ωB97M-V/C-PCM//B3LYP-D4 run on HF attack on a Si(OH)3-OSi(OSiH3)3 cluster representing SiO2 with Si–O bond rupture in aqueous medium, 3 additional explicit water molecules, 1 M etchant, associative pathway, not the lowest path found (remark: this method missed its lab check) finished: effective activation Gibbs energy at 25 °C (maximum rise above the lowest preceding minimum, reactants included) = 66.3 kJ/mol
r2SCAN-D4/SMD//B3LYP-D4 run on aqueous cleavage of the Si-O bond of Si(CH3)(OH)2-OSiH3 (a cluster model of a low-k organosilicate) by HO2⁻ (keeping its O-O bond), 3 additional explicit water molecules, 1 M etchant, associative mechanism (remark: this method missed its lab check) finished: effective activation Gibbs energy at 25 °C (maximum rise above the lowest preceding minimum, reactants included) = 62.3 kJ/mol, log10 of the Eyring rate constant per bond (s⁻¹) at 25 °C and 1 M etchant = 1.9
DLPNO-CCSD(T)/CBS//B3LYP-D4 plus ωB97M-V/SMD solvation run on F⁻-induced Si–Ge bond scission in the SiGe model cluster SiF3-GeH3 in water, 3 additional explicit water molecules, 1 M etchant, associative pathway, not the lowest path found (remark: this method missed its lab check; rough, as a constrained structure stands in for a saddle; ωB97M-V's barriers for Ge and SiGe are far above those from measured etch rates) finished: effective activation Gibbs energy at 25 °C (maximum rise above the lowest preceding minimum, reactants included) = 68.3 kJ/mol
ωB97M-V/SMD//B3LYP-D4 run on aqueous Si–N bond cleavage by HF2⁻ at a Si(NH2)-NH corner site of the Si4(NH)6 cage model of silicon nitride (other corners H-terminated), 3 additional explicit water molecules, 1 M etchant, associative pathway, not the lowest path found (remark: this method missed its lab check; ωB97M-V's Si-N barriers are far below those from measured etch rates) finished: effective activation Gibbs energy at 25 °C (maximum rise above the lowest preceding minimum, reactants included) = 43.2 kJ/mol
ωB97M-V/C-PCM//B3LYP-D4 run on aqueous cleavage of the Si-Si bond of Si(OSiH3)(SiH3)(OH)-SiH3 (a cluster model of silicon with oxygen) by HF2⁻, 3 additional explicit water molecules, 1 M etchant, associative mechanism (remark: this method missed its lab check) finished: effective activation Gibbs energy at 25 °C (maximum rise above the lowest preceding minimum, reactants included) = 49.8 kJ/mol, log10 of the Eyring rate constant per bond (s⁻¹) at 25 °C and 1 M etchant = 4.1
ωB97M-V/C-PCM//B3LYP-D4 run on the aqueous cleavage of the Si-N bond of Si(NHSiH3)(OH)2-NHSiH3 (a cluster model of silicon nitride) by OH⁻, 3 further explicit waters, etchant at 1 mol/L, associative path (remark: this method missed its lab check; ωB97M-V's Si-N barriers are far below those from measured etch rates) finished: effective activation Gibbs energy at 25 °C (maximum rise above the lowest preceding minimum, reactants included) = 59.8 kJ/mol, log10 of the Eyring rate constant per bond (s⁻¹) at 25 °C and 1 M etchant = 2.3
ωB97M-V/C-PCM//B3LYP-D4 run on the aqueous oxidation of the Si-Si bond of Si(BH3⁻)(SiH3)(OH)-SiH3 (a cluster model of silicon with boron) by HO2⁻, 3 further explicit waters, etchant at 1 mol/L, multistep oxidation (remark: this method missed its lab check; continuum solvation is poor at so high a charge) finished: effective activation Gibbs energy at 25 °C (maximum rise above the lowest preceding minimum, reactants included) = 55.6 kJ/mol, log10 of the Eyring rate constant per bond (s⁻¹) at 25 °C and 1 M etchant = 3.1
ωB97M-V/SMD//B3LYP-D4 run on HCl attack on a Zr(OH)2F-OZr(OH)3 cluster representing ZrO2 with Zr–O bond rupture in aqueous medium, 3 additional explicit water molecules, 1 M preassociated etchant, incoming ligand binds to the metal first (remark: this method missed its lab check; the metal has fewer neighbors than in many solids, so may react far more easily than its film; the metal may hold too few waters; ωB97M-V's barriers on metals are below measured ones; forms with a further bridge, which can be much lower, were left out) finished: effective activation Gibbs energy at 25 °C (maximum rise above the lowest preceding minimum, reactants included) = 53.8 kJ/mol, log10(k_Eyring/s⁻¹) per bond at 25 °C with 1 mol/L pre-associated etchant = 3.4
ωB97M-V/SMD//B3LYP-D4 run on aqueous cleavage of the Si-O bond of Si(C2H5)(OH)2-OSiH3 (a cluster model of a low-k film or a silane's monolayer) by acid hydrolysis with H3O⁺, 3 additional explicit water molecules, 1 M etchant, associative mechanism (remark: this method missed its lab check; probably too high, as the hydronium must stay beside the bond) finished: effective activation Gibbs energy at 25 °C (maximum rise above the lowest preceding minimum, reactants included) = 91.0 kJ/mol, log10 of the Eyring rate constant per bond (s⁻¹) at 25 °C and 1 M etchant = -3.2, log_10 of the per-bond second-order Eyring rate constant (M⁻¹ s⁻¹) at 25 °C in the dilute limit = -3.2
PBE0-D3(BJ)/SMD//B3LYP-D4 run on the aqueous cleavage of the Si-O bond of Si(OSiH3)2F-OSiH3 (a cluster model of SiO2) by HF with H3PO4, 3 further explicit waters, etchant at 1 mol/L, its parts already together, an alternative to the lowest path found, associative path (remark: this method missed its lab check) finished: effective activation Gibbs energy at 25 °C (maximum rise above the lowest preceding minimum, reactants included) = 64.8 kJ/mol
ωB97M-V/C-PCM//B3LYP-D4 run on Ge–O bond cleavage by aqueous F⁻ in Ge(OH)2F-OSiH3 (a cluster model of SiGe oxide), 3 additional explicit water molecules, 1 M etchant, associative mechanism (remark: this method missed its lab check) finished: effective activation Gibbs energy at 25 °C (maximum rise above the lowest preceding minimum, reactants included) = 56.8 kJ/mol, log10 of the Eyring rate constant per bond (s⁻¹) at 25 °C and 1 M etchant = 2.8
ωB97M-V/SMD//B3LYP-D4 run on the aqueous cleavage of the Si-N bond of Si(NH2)2(OH)-NH2 (a cluster model of silicon nitride) by H3PO4, 3 further explicit waters, etchant at 1 mol/L, associative path (remark: this method missed its lab check; ωB97M-V's Si-N barriers are far below those from measured etch rates) finished: effective activation Gibbs energy at 25 °C (maximum rise above the lowest preceding minimum, reactants included) = 42.3 kJ/mol, log10 of the Eyring rate constant per bond (s⁻¹) at 25 °C and 1 M etchant = 5.4
r2SCAN-D4/SMD//B3LYP-D4 run on aqueous oxidation of the Ge-Si bond of GeH-Si at a corner of a ten-atom cage cut from silicon and capped with H, as on a (111) face, with Si elsewhere (a cluster model of SiGe) by H2O2, reactants plus 3 explicit H2O, etchant conc. 1 M, multistep oxidative route (remark: this method missed its lab check; ωB97M-V's barriers for Ge and SiGe are far above those from measured etch rates) finished: effective activation Gibbs energy at 25 °C (maximum rise above the lowest preceding minimum, reactants included) = 80.6 kJ/mol, log10 of the Eyring rate constant per bond (s⁻¹) at 25 °C and 1 M etchant = -1.3
ωB97M-V/SMD//B3LYP-D4 run on attack of aqueous F⁻, accompanied by NH4⁺, on SiO2 (modeled by the SiF3-OSi(OH)3 cluster) with rupture of the Si–O bond, 3 additional explicit water molecules, 1 M preassociated etchant, associative pathway (remark: this method missed its lab check) finished: effective activation Gibbs energy at 25 °C (maximum rise above the lowest preceding minimum, reactants included) = 39.2 kJ/mol, log10(k_Eyring/s⁻¹) per bond at 25 °C with 1 mol/L pre-associated etchant = 5.9
ωB97M-V/SMD//B3LYP-D4 run on HCl attack on a Si(OH)3-OSi(OH)3 cluster representing SiO2 with Si–O bond rupture in aqueous medium, with 3 additional explicit waters, etchant as a preformed complex at 1 M, direct adduct-free alternative to the lowest pathway located (remark: this method missed its lab check) finished: effective activation Gibbs energy at 25 °C (maximum rise above the lowest preceding minimum, reactants included) = 83.7 kJ/mol
PBE0-D3(BJ)/SMD//B3LYP-D4 run on B–O bond breaking by HF2⁻(aq) in the B(OH)F-OSi(OH)3 cluster model of borosilicate glass, 3 additional explicit water molecules, 1 M etchant, associative mechanism (remark: this method missed its lab check) finished: effective activation Gibbs energy at 25 °C (maximum rise above the lowest preceding minimum, reactants included) = 58.8 kJ/mol, log10 of the Eyring rate constant per bond (s⁻¹) at 25 °C and 1 M etchant = 2.5
LC-ωPBE-D3(BJ)/SMD//B3LYP-D4 run on the aqueous cleavage of the B-O bond of B(OH)2-OB(OH)2 (a cluster model of B2O3) by HF with H3O⁺, 3 further explicit waters, etchant at 1 mol/L, its parts already together, associative path (remark: this method missed its lab check) finished: effective activation Gibbs energy at 25 °C (maximum rise above the lowest preceding minimum, reactants included) = 55.3 kJ/mol, log10(k_Eyring/s⁻¹) per bond at 25 °C with 1 mol/L pre-associated etchant = 3.1
LC-ωPBE-D3(BJ)/SMD//B3LYP-D4 run on Ge-Ge scission by OH⁻(aq) (Ge model cluster: GeH2(OH)-GeH3), 3 additional explicit water molecules, 1 M etchant, associative mechanism (remark: this method missed its lab check; ωB97M-V's barriers for Ge and SiGe are far above those from measured etch rates) finished: effective activation Gibbs energy at 25 °C (maximum rise above the lowest preceding minimum, reactants included) = 87.9 kJ/mol, log10 of the Eyring rate constant per bond (s⁻¹) at 25 °C and 1 M etchant = -2.6
r2SCAN-D4/SMD//B3LYP-D4 run on aqueous cleavage of the Si-N bond of SiCl(OH)2-NHSiH3 (a cluster model of nitride with leftover Cl) by acid hydrolysis with H3O⁺, 3 additional explicit water molecules, 1 M etchant, associative pathway, not the lowest path found (remark: this method missed its lab check; ωB97M-V's Si-N barriers are far below those from measured etch rates) finished: effective activation Gibbs energy at 25 °C (maximum rise above the lowest preceding minimum, reactants included) = 65.7 kJ/mol
r2SCAN-D4/SMD//B3LYP-D4 run on H3O⁺-assisted cleavage of the Si–O bond by HF in water for the Si(OSiH3)2(OH)-OH cluster model of SiO2, 3 additional explicit water molecules, 1 M preassociated etchant, associative pathway (remark: this method missed its lab check) finished: effective activation Gibbs energy at 25 °C (maximum rise above the lowest preceding minimum, reactants included) = 64.9 kJ/mol, log10(k_Eyring/s⁻¹) per bond at 25 °C with 1 mol/L pre-associated etchant = 1.4
LC-ωPBE-D3(BJ)/SMD//B3LYP-D4 run on aqueous reaction Si(NH2)(OH)2-NHSiH3 + HF + H3O⁺ (Si–N cleavage, silicon nitride cluster model), 3 additional explicit water molecules, 1 M preassociated etchant, associative pathway (remark: this method missed its lab check; probably overstates the barrier, as another protonated group would leave first; rough, as its top isn't a saddle; ωB97M-V's Si-N barriers are far below those from measured etch rates) finished: effective activation Gibbs energy at 25 °C (maximum rise above the lowest preceding minimum, reactants included) = 26.1 kJ/mol, log10(k_Eyring/s⁻¹) per bond at 25 °C with 1 mol/L pre-associated etchant = 8.2
LC-ωPBE-D3(BJ)/SMD//B3LYP-D4 run on the aqueous cleavage of the Si-O bond of Si(OH)F2-OH by OH⁻, 3 further explicit waters, etchant at 1 mol/L, associative path (remark: this method missed its lab check) finished: effective activation Gibbs energy at 25 °C (maximum rise above the lowest preceding minimum, reactants included) = 72.9 kJ/mol, log10 of the Eyring rate constant per bond (s⁻¹) at 25 °C and 1 M etchant = 0.0
ωB97M-V/SMD//B3LYP-D4 run on aqueous-phase reaction of F⁻ with the gallium silicate model cluster Si(OH)3–OGa(OH)2(H2O) that breaks the Si–O bond, 3 additional explicit water molecules, 1 M etchant, associative mechanism (remark: this method missed its lab check; a lower path may exist; the metal has fewer neighbors than in many solids, so may react far more easily than its film; the metal may hold too few waters; forms with a further bridge, which can be much lower, were left out) finished: effective activation Gibbs energy at 25 °C (maximum rise above the lowest preceding minimum, reactants included) = 68.6 kJ/mol, log10 of the Eyring rate constant per bond (s⁻¹) at 25 °C and 1 M etchant = 0.8
PBE0-D3(BJ)/SMD//B3LYP-D4 run on aqueous Ge(OH)3-Cl + H2O reaction (Ge-Cl cleavage), microsolvated by 3 additional waters, in pure water, associative channel, not the lowest located (remark: this method missed its lab check) finished: effective activation Gibbs energy at 25 °C (maximum rise above the lowest preceding minimum, reactants included) = 26.6 kJ/mol
PBE0-D3(BJ)/SMD//B3LYP-D4 run on NH3 attack on a Si(OSiH3)(OH)2-OSiH3 cluster representing SiO2 with Si–O bond rupture in aqueous medium, 3 additional explicit water molecules, 1 M etchant, associative mechanism (remark: this method missed its lab check) finished: effective activation Gibbs energy at 25 °C (maximum rise above the lowest preceding minimum, reactants included) = 120.3 kJ/mol, log10 of the Eyring rate constant per bond (s⁻¹) at 25 °C and 1 M etchant = -8.3
ωB97M-V/SMD//B3LYP-D4 run on the aqueous cleavage of the Si-N bond of Si(NH2)3-N(SiH3)2 (a cluster model of silicon nitride) by HF2⁻ with NH4⁺, 3 further explicit waters, etchant at 1 mol/L, its parts already together, associative path (remark: this method missed its lab check; probably overstates the barrier, as another protonated group would leave first; a lower path may exist; ωB97M-V's Si-N barriers are far below those from measured etch rates) finished: largest free energy barrier at 25 °C measured from the reactants or any preceding on- or off-pathway minimum = 103.1 kJ/mol, log10(k_Eyring/s⁻¹) per bond at 25 °C with 1 mol/L pre-associated etchant = -5.3
LC-ωPBE-D3(BJ)/SMD//B3LYP-D4 run on HF2⁻-induced splitting of Ge(GeH3)(SiH3)(OH)-SiH3 (SiGe model cluster) at its Ge–Si bond under aqueous conditions, direct mechanism with no adduct intermediate, 3 additional explicit waters, etchant concentration 1 mol/L (remark: this method missed its lab check; rough, as its top isn't a saddle; ωB97M-V's barriers for Ge and SiGe are far above those from measured etch rates) finished: effective activation Gibbs energy at 25 °C (maximum rise above the lowest preceding minimum, reactants included) = 163.2 kJ/mol, log10 of the Eyring rate constant per bond (s⁻¹) at 25 °C and 1 M etchant = -15.8
PBE0-D3(BJ)/SMD//B3LYP-D4 run on cleavage of the Si-O bond in the HSQ model cluster SiH2(OSiH3)-OSiH3 by aqueous F⁻, 3 additional explicit water molecules, 1 M etchant, associative mechanism (remark: this method missed its lab check; rough, as its top isn't a saddle) finished: effective activation Gibbs energy at 25 °C (maximum rise above the lowest preceding minimum, reactants included) = 122.6 kJ/mol, log10 of the Eyring rate constant per bond (s⁻¹) at 25 °C and 1 M etchant = -8.7
r2SCAN-D4/SMD//B3LYP-D4 run on aqueous cleavage of the B-O bond of B(OH)2-OSi(OH)3 (a cluster model of borosilicate glass) by OH⁻ with N(CH3)4⁺, 3 additional explicit water molecules, 1 M preassociated etchant, associative pathway (remark: this method missed its lab check) finished: effective activation Gibbs energy at 25 °C (maximum rise above the lowest preceding minimum, reactants included) = 34.7 kJ/mol, log10(k_Eyring/s⁻¹) per bond at 25 °C with 1 mol/L pre-associated etchant = 6.7
ωB97M-V/SMD//B3LYP-D4 run on aqueous cleavage of the In-N bond of In(OH)2(H2O)-NHIn(OH)2(H2O) (a cluster model of InN) by H2O2 (keeping its O-O bond), pathway with the entering group first bound to the metal, at 1 M etchant with 3 more explicit waters (remark: this method missed its lab check; the metal has fewer neighbors than in many solids, so may react far more easily than its film; the metal may hold too few waters; ωB97M-V's barriers on metals are below measured ones; forms with a further bridge, which can be much lower, were left out) finished: effective activation Gibbs energy at 25 °C (maximum rise above the lowest preceding minimum, reactants included) = 67.6 kJ/mol, log10 of the Eyring rate constant per bond (s⁻¹) at 25 °C and 1 M etchant = 0.9
ωB97M-V/C-PCM//B3LYP-D4 run on aqueous cleavage of the Si-F bond of Si(OSiH3)3-F (a cluster model of fluorinated SiO2) by NH3, 3 additional explicit water molecules, 1 M etchant, associative mechanism (remark: this method missed its lab check) finished: effective activation Gibbs energy at 25 °C (maximum rise above the lowest preceding minimum, reactants included) = 99.5 kJ/mol, log10 of the Eyring rate constant per bond (s⁻¹) at 25 °C and 1 M etchant = -4.6
PBE0-D3(BJ)/SMD//B3LYP-D4 run on HBr attack on a GaCl2(H2O)-NH2 cluster representing GaN with Ga–N bond rupture in aqueous medium, 3 additional explicit water molecules, 1 M preassociated etchant, incoming ligand binds to the metal first (remark: this method missed its lab check; the metal has fewer neighbors than in many solids, so may react far more easily than its film; the metal may hold too few waters; ωB97M-V's barriers on metals are below measured ones) finished: effective activation Gibbs energy at 25 °C (maximum rise above the lowest preceding minimum, reactants included) = 52.7 kJ/mol, log10(k_Eyring/s⁻¹) per bond at 25 °C with 1 mol/L pre-associated etchant = 3.6